Calculated properties

At the PBE level, ZnAl2CGe (space group P3m1) shows a volume per atom of 17 A^3/atom.

According to PET-OMAD-S+D3(BJ) (machine-learned potential), GaAl6N7 (space group R3m) has a volume per atom of 10 A^3/atom.